First-principles data

## Ba₃Pt₂ in No. 148, (022̄1) surface
r²SCAN+rVV10 results
specific surface energy: 0.62 J m⁻²

## Ag₄₇S₂₄I in No. 10, (010) surface
r2SCAN results
specific surface energy: 0.36 J m⁻²

## Al₂Nb₆O₁₁ in No. 164, (011̄1) surface
r2SCAN results
remark: may be polar
specific surface energy: 1.78 J m⁻²

## Sr₆Ga₂O₈(NH₂)F in No. 5, (121) surface
r2SCAN results
specific surface energy: 0.83 J m⁻²

## Zr₃P in No. 86, (111) surface
r2SCAN results
specific surface energy: 1.87 J m⁻²

## In₂₃NbSb₈S₄₈ in No. 6, (101) surface
r2SCAN results
specific surface energy: 0.19 J m⁻²

## Cs₂W₂O₇ in No. 64, (001) surface
r²SCAN+U+rVV10 results
remark: may be polar
specific surface energy: 0.92 J m⁻²

## Cu₂Hg₂CdBe₃Al₂Te₁₀ in No. 5, (010) surface
r²SCAN+rVV10 results
specific surface energy: 0.48 J m⁻²